Simulation summary

| Formula | Symmetry | Functional | Result |
|---|---|---|---|
| CuLi8N3 | C2/m, no. 12 | r²SCAN | nearest neighbours (Cu–N) 1.85 Å; nearest neighbours (Li–N) 1.88 Å; nearest neighbours (Li–Li) 2.09 Å |
| As2CeO6Tl2 | C2/m, no. 12 | r2SCAN+rVV10 | nearest neighbours (As–O) 1.76 Å; nearest neighbours (Ce–O) 2.26 Å; nearest neighbours (Tl–O) 2.67 Å |
| ordered Hf0.5Ti0.5Fe | Fm-3m, no. 225 | r²SCAN | nearest neighbours (Hf–Fe) 2.63 Å; nearest neighbours (Ti–Fe) 2.63 Å |
| Ir2SrZn9 | I41/amd, no. 141 | r²SCAN | nearest neighbours (Ir–Zn) 2.57 Å; nearest neighbours (Sr–Zn) 3.35 Å |
| Y3Pd4Sn4 | Immm | r²SCAN | nearest neighbours (Pd–Sn) 2.70 Å; nearest neighbours (Y–Sn) 3.13 Å; nearest neighbours (Y–Pd) 3.18 Å |
| RbNa2BiF6 | R3 | r²SCAN | nearest neighbours (Bi–F) 2.20 Å; nearest neighbours (Na–F) 2.23 Å; nearest neighbours (Rb–F) 2.72 Å |
| RhVZn | P4/nmm, no. 129 | r²SCAN | nearest neighbours (V–Rh) 2.55 Å; nearest neighbours (Zn–Zn) 2.60 Å |
| In3S4 | Fd-3m | r²SCAN | nearest neighbours (In–S) 2.55 Å |
| MnMo2V6 | C2/m, no. 12 | r²SCAN | nearest neighbours (V–V) 2.52 Å; nearest neighbours (V–Mo) 2.53 Å; nearest neighbours (V–Mn) 2.54 Å |
| Cl12Na2Sr5 | C2/m, no. 12 | r2SCAN+rVV10 | nearest neighbours (Na–Cl) 2.66 Å; nearest neighbours (Sr–Cl) 2.75 Å |
| Co7IrNi2 | C2/m, no. 12 | r²SCAN | nearest neighbours (Co–Ni) 2.44 Å; nearest neighbours (Co–Co) 2.46 Å; nearest neighbours (Co–Ir) 2.55 Å |
| LiZrPtAl | F-43m | r²SCAN | nearest neighbours (Li–Al) 2.74 Å; nearest neighbours (Li–Zr) 2.74 Å; nearest neighbours (Zr–Pt) 2.74 Å |